Formula; Case; Theory; Remark; Result
MgF₂ (110); ligand transfer F* + SiCl4 → Cl* + SiFCl3, which hands Cl to a top Mg atom (originally bonded to 5 F), simulation cell with a 1.58 nm² cross-section parallel to the surface; r2SCAN+rVV10; -; "zero-point correction to the activation barrier (from the adsorbed state) -0.02 eV; zero-point correction to the transition-state energy (relative to the separated reactants) -0.02 eV; zero-point correction to the adsorption energy before reaction 0 eV"
2×1-reconstructed Ge(100) with each dimer atom terminated by one H; reaction Ge-H* + SiH2(NEt2)2 → Ge-SiH2(NEt2)* + HNEt2 (ligand exchange on a hydrogen-ended surface), cell cross-section 1.28 nm² parallel to the surface; r2SCAN+rVV10; -; "zero-point correction to the activation barrier (from the adsorbed state) 0.14 eV; zero-point correction to the transition-state energy (relative to the separated reactants) 0.15 eV; zero-point correction to the adsorption energy before reaction 0.00 eV; zero-point correction to the reaction energy (from the separated reactants to the separated products) 0.08 eV"
NH₂/NH-terminated β-Si₃N₄(101̄0) (4.5 NH₂/nm², 4.5 NH/nm²); etch step (*N)3SiF + HCl(g) → (*N)2SiClF + *NH (HCl breaking the Si-N back bond), computational cell spanning 1.32 nm² in the surface plane; r2SCAN+rVV10; a proton is already shared or passed in the adsorbed state; "zero-point correction to the activation barrier (from the adsorbed state) -0.05 eV; zero-point correction to the adsorption energy before reaction 0.17 eV"
unpassivated clean InAs(110) surface; "reaction As(CH3)3(g) → As(CH3)2* + CH3* (dissociative adsorption; As(CH3)2 goes to the As atom and CH3 to the In atom) at two bonded surface atoms (bare In and bare As), cell cross-section 1.57 nm² parallel to the surface"; r2SCAN+rVV10; -; "zero-point correction to the activation barrier (from the adsorbed state) -0.10 eV; zero-point correction to the transition-state energy (relative to the separated reactants) -0.04 eV; zero-point correction to the adsorption energy before reaction 0.05 eV; zero-point correction to the reaction energy (from the separated reactants to the product) -0.01 eV"
otherwise H-passivated Ge(001)-2×1 surface; "reaction SiH3Cl(g) → SiH2Cl* + H* (dissociative adsorption; SiH2Cl goes to the Ge atom and H to the Sn atom) at the two atoms of one dimer (bare Ge and bare Sn), cell cross-section 2.56 nm² parallel to the surface"; r2SCAN+rVV10; -; "zero-point correction to the activation barrier (from the adsorbed state) -0.06 eV; zero-point correction to the transition-state energy (relative to the separated reactants) -0.04 eV; zero-point correction to the adsorption energy before reaction 0.03 eV; zero-point correction to the reaction energy (from the separated reactants to the product) -0.01 eV"
Nb(110) at a terrace loading of 0.8 Br/nm²; etch step *NbBr2 + *Br → NbBr3(g) (the Nb is an adatom, and takes Br from the terrace), simulation cell with a 1.23 nm² cross-section parallel to the surface; r2SCAN+rVV10; -; zero-point correction to the activation barrier -0.01 eV
clean adatom-covered Si(111)-(2×2) surface; "reaction Si2Cl6(g) → Si2Cl5* + Cl* (dissociative adsorption; Si2Cl5 goes to the Si rest atom and Cl to the Si adatom) at an adatom and the nearest rest atom (bare Si and bare Si), cell cross-section 1.54 nm² parallel to the surface"; r2SCAN+rVV10; -; "zero-point correction to the activation barrier (from the adsorbed state) 0.00 eV; zero-point correction to the transition-state energy (relative to the separated reactants) 0.00 eV; zero-point correction to the adsorption energy before reaction 0.01 eV; zero-point correction to the reaction energy (from the separated reactants to the product) 0.05 eV"
clean InN(0001)-2×2 with In adatoms; "reaction NH3(g) → NH2* + H* (dissociative adsorption; NH2 goes to the In rest atom and H to the In adatom) at an adatom and the nearest rest atom (bare In and bare In), 1.30 nm² cell"; r2SCAN+rVV10; -; "zero-point correction to the activation barrier (from the adsorbed state) -0.23 eV; zero-point correction to the transition-state energy (relative to the separated reactants) -0.13 eV; zero-point correction to the adsorption energy before reaction 0.10 eV"
a-SiO₂ slab with a surface OH concentration of 4.1 per nm²; "reaction O-H* + O-Sn(OH)3* → (O)2Sn(OH)2* + H2O (condensation; following O-H* + SnCl4 → O-SnCl3* + HCl and then O-SnCl3* + H2O → O-SnCl2(OH)* + HCl and then O-SnCl2(OH)* + H2O → O-SnCl(OH)2* + HCl and then O-SnCl(OH)2* + H2O → O-Sn(OH)3* + HCl; the grafted Sn is bonded to one O and one OH of the surface), calculated in a cell of 1.45 square nanometers"; r2SCAN+rVV10; one patch of a glass that a learned potential made; "zero-point correction to the activation barrier -0.07 eV; zero-point correction to the reaction energy (to the separated products) -0.11 eV"
bare rutile SnO2(110); etch step NF3(g) → 2 F (each on 1 Sn) + NF (on 1 O) (NF3 breaking its N-F bond), 1.29 nm² cell; r2SCAN+rVV10; sensitive to the slab's thickness; "zero-point correction to the activation barrier (from the adsorbed state) -0.01 eV; zero-point correction to the transition-state energy (relative to the separated reactants) 0.01 eV; zero-point correction to the adsorption energy before reaction 0.02 eV; zero-point correction to the reaction energy (from the separated reactants to the product) 0.00 eV"
clean β-Mo₂N(001); "etch step *NH2 + *NH → *N + NH3(g) (NH3 forming from NH2 and a neighbouring NH; once the site has reacted with 3 HCl), simulation cell with a 1.44 nm² cross-section parallel to the surface"; r2SCAN+rVV10; "r2SCAN+rVV10's magnetism here may be an artefact; the initial surface may have a lower form; the surface is metastable, as it has a lower form"; "zero-point correction to the activation barrier -0.15 eV; zero-point correction to the reaction energy (to the separated products) -0.08 eV"
bare monoclinic HfO2(001); etch step Br2(g) → Br (on 1 Hf and 1 O) + Br (on 2 Hf), with the surface's Hf-O formed, and Hf-O parted (Br2 breaking its Br-Br bond), 1.06 nm² cell; r2SCAN+rVV10; "the saddle covers only a later part of the step; the surface is metastable, as it has a lower form"; "zero-point correction to the activation barrier (from the adsorbed state) -0.02 eV; zero-point correction to the transition-state energy (relative to the separated reactants) 0.01 eV"